First-principles data

r²SCAN gives SnZnZr (P6₃/mmc) a volume of 19.6 Å³ per atom.